Simulation summary

Crystal  System  Theory  Remark  Result
one He atom on free-standing monolayer 1H-MoS2 with a vacancy of one Mo and all its six S neighbours  noncovalently adsorbed  HSE06-D3(BJ) on r2SCAN+rVV10 geometries  -  magnetic moment from the integrated net spin density 6 μB; largest antiparallel atomic moment, magnitude in the PAW sphere 0.20 μB; max. local moment magnitude (PAW sphere) 1.12 μB; calculated Γ–Γ electronic gap with 74 membrane atoms per supercell 0.70 eV
substitutional CO on the S site in freestanding single-layer 1T-HfS<sub>2</sub>  -  HSE06 hybrid DFT  the same atoms are lower as another defect; such sites, shapes and spins missed their lab check  total spin moment, charge state +2 0.0 μB; total spin moment, charge state +1 1 μB; total spin moment, charge state 0 0.0 μB; total spin moment, charge state -1 1 μB; total spin moment, charge state -2 0.0 μB
extra O atom at an interstitial site near the amorphous La<sub>2</sub>O<sub>3</sub>/amorphous SiO<sub>2</sub> interface  2.7 Å into amorphous La<sub>2</sub>O<sub>3</sub> from interface 1, bonded to 2 La + 1 O at charge 0 and to 3 La + 1 Si at charge -2  HSE06 hybrid DFT  one site in one model  net spin moment, q = -1 1 μB; O–La bond length, the shortest bond of the O atom, in charge state -1 2.575 Å; intrinsic atomic orbital charge, O atom, q = -1 -0.50 e; max. Hirshfeld spin per atom (O, q = -1) 0.77 μB
lone H atom on unsupported graphene having a 21.8° tilt boundary of pentagon-heptagon defects  translocation transition state  HSE06-D3(BJ) on r2SCAN+rVV10 geometries  bonds of the sheet break open  magnetic moment from the integrated net spin density 1 μB
near-interface Pt_Si–H complex in HfO<sub>2</sub>/SiO<sub>2</sub>/Si<sub>0.75</sub>Ge<sub>0.25</sub>(001) with Si<sub>0.75</sub>Ge<sub>0.25</sub> strained to Si  3.1 Å deep in Si<sub>0.75</sub>Ge<sub>0.25</sub>, from interface 1 at its top (001) face bordering SiO<sub>2</sub>  HSE06 hybrid DFT  one site in one model  net spin moment, q = -2 1 μB; max. Hirshfeld spin per atom (Pt, q = -2) 0.24 μB
nitrogen substituting for silicon with added hydrogen close to the interface between Si<sub>4</sub>O<sub>5</sub>N<sub>2</sub> and Si(001)  d<sub>int</sub> = 2.1 Å (in Si, from interface #1)  HSE06 hybrid DFT  one site in one model; the passivant doesn't stay bonded at the defect; its depth differs with its charge  net spin moment, q = +2 0.00 μB
C_O-H complex near the amorphous Al<sub>2</sub>O<sub>3</sub>/bixbyite In<sub>2</sub>O<sub>3</sub>(001) interface  0.4 angstroms inside the Al<sub>2</sub>O<sub>3</sub> (amorphous) from interface 1  HSE06 hybrid DFT  one site in one model; the passivant doesn't stay bonded at the defect; its depth differs with its charge  net spin moment, q = +7 0.00 μB
V_O–H complex near the m-HfO<sub>2</sub>(001)/a-SiO<sub>2</sub> interface  z = 0.7 Å into m-HfO<sub>2</sub>, with z = 0 at interface 1  HSE06 hybrid DFT  one site in one model; the passivant doesn't stay bonded at the defect; its depth differs with its charge  net spin moment, q = +2 1 μB; H–O bond length, the shortest bond of the H atom, in charge state +2 0.968 Å; intrinsic atomic orbital charge, H atom, q = +2 0.43 e; max. Hirshfeld spin per atom (Hf, q = +2) 0.36 μB
near-interfacial V_O with a neighboring 2 O → 2 N substitution in the a-SiO<sub>2</sub>/a-InGaZnO<sub>4</sub> stack (model 2)  6.6 angstroms inside the InGaZnO<sub>4</sub> (amorphous) from interface 1  HSE06 hybrid DFT  one site in one model; involves a charge at which two N have bonded as N2 or its anion  net spin moment, q = +4 2 μB; max. Hirshfeld spin per atom (N, q = +4) 0.80 μB
interstitial H near the GeO<sub>2</sub>/Ge(110) interface  interface 1, 7.7 Å deep in Ge, 2 bonded Ge neighbours when charged +1, 1 when charged -1  HSE06 hybrid DFT  one site in one model  net spin moment, q = +1 0.00 μB; H–Ge bond length, the shortest bond of the H atom, in charge state +1 1.666 Å; intrinsic atomic orbital charge, H atom, q = +1 -0.09 e
Ga vacancy decorated with 3 H atoms near the Al<sub>2</sub>O<sub>3</sub>/GaN(0001) interface  d = 0.8 Å into GaN, interface 1: Ga-polar GaN(0001)/Al<sub>2</sub>O<sub>3</sub>  HSE06 hybrid DFT  one site in one model; the defect moves or rebonds away from this site  net spin moment, q = +3 1 μB; max. Hirshfeld spin per atom (N, q = +3) 0.63 μB
Te on S's site beside a vacancy of S in the same plane in free-standing monolayer 2H-WS2  -  HSE06 hybrid DFT  such sites, shapes and spins missed their lab check  total spin moment, charge state 0 0.0 μB; distance from Te to the nearest W atom, charge state q = 0 2.70 Å; net Bader charge of Te in the 0 charge state -0.21 e; total spin moment, charge state -1 1 μB; distance from Te to the nearest W atom, charge state q = -1 2.71 Å; net Bader charge of Te in the -1 charge state -0.26 e